Computed values

TbMgCo4 (space group F-43m)
functional: r²SCAN
density ρ: 8.06 g cm⁻³
energy above the convex hull of competing phases: 24 meV atom⁻¹
total density of states (TDOS) at EF: 1.08 per eV per atom

Cs2MnF5 (space group P4/mmm)
functional: r2SCAN+U
density ρ: 3.97 g cm⁻³
energy above the convex hull of competing phases: -28 meV atom⁻¹

Li2LaTa2O7 (space group I4/mmm)
functional: r²SCAN
density ρ: 7.24 g cm⁻³
energy above the convex hull of competing phases: 53 meV atom⁻¹
atomization energy per atom: 6.62 eV/atom
total density of states (TDOS) at EF: 0.11 per eV per atom

Sr3Zr2O7 (space group Cmc21)
functional: r²SCAN
density ρ: 5.21 g cm⁻³
energy above the convex hull of competing phases: 7 meV atom⁻¹
atomization energy per atom: 6.54 eV/atom

ScO2 (space group C2/m)
functional: r2SCAN+rVV10
density ρ: 4.07 g cm⁻³
energy above the convex hull of competing phases: 60 meV atom⁻¹
atomization energy per atom: 6.50 eV/atom

Li2Zn(CO3)2 (space group R-3)
functional: r2SCAN+rVV10
density ρ: 3.38 g cm⁻³
energy above the convex hull of competing phases: 17 meV atom⁻¹
atomization energy per atom: 5.24 eV/atom

ZrNi2Al5 (space group I4/mmm)
functional: r²SCAN
density ρ: 4.93 g cm⁻³
energy above the convex hull of competing phases: 3 meV atom⁻¹
atomization energy per atom: 4.74 eV/atom
total density of states (TDOS) at EF: 0.29 per eV per atom

BaTl3 (space group P63/mmc)
functional: revTPSS
density ρ: 9.68 g cm⁻³
total density of states (TDOS) at EF: 0.56 per eV per atom

LuRhGe (space group Pnma)
functional: r2SCAN+rVV10
density ρ: 11.03 g cm⁻³
energy above the convex hull of competing phases: -40 meV atom⁻¹
atomization energy per atom: 5.88 eV/atom
total density of states (TDOS) at EF: 0.34 per eV per atom

scheelite-type EuVO4
functional: r²SCAN
density ρ: 5.99 g cm⁻³
atomization energy per atom: 6.01 eV/atom

CaNiGeN (space group P4/nmm)
functional: r²SCAN
density ρ: 5.23 g cm⁻³
energy above the convex hull of competing phases: -33 meV atom⁻¹
atomization energy per atom: 4.59 eV/atom
total density of states (TDOS) at EF: 0.26 per eV per atom

MgNi3Si2 (space group P63/mmc)
functional: r²SCAN
density ρ: 5.80 g cm⁻³
energy above the convex hull of competing phases: 24 meV atom⁻¹
atomization energy per atom: 4.64 eV/atom
total density of states (TDOS) at EF: 0.40 per eV per atom

BiGeTe3 (space group P-31m)
functional: r2SCAN+rVV10
density ρ: 6.48 g cm⁻³
energy above the convex hull of competing phases: -28 meV atom⁻¹
atomization energy per atom: 3.01 eV/atom

In4As3Te (space group I-42m)
functional: r2SCAN+rVV10
density ρ: 5.41 g cm⁻³
energy above the convex hull of competing phases: 108 meV atom⁻¹
atomization energy per atom: 3.05 eV/atom
total density of states (TDOS) at EF: 0.30 per eV per atom

zinc-blende CdS (space group F-43m)
functional: r2SCAN+rVV10
density ρ: 4.79 g cm⁻³
energy above the convex hull of competing phases: -393 meV atom⁻¹
atomization energy per atom: 2.99 eV/atom
measured: density 4.82 g/cm³ (cubic); CdS (P63mc): cohesive energy 538 kJ/mol (heats of formation)

BaSnF6 (space group R-3m)
functional: r2SCAN+rVV10
density ρ: 5.18 g cm⁻³
energy above the convex hull of competing phases: 10 meV atom⁻¹
atomization energy per atom: 4.79 eV/atom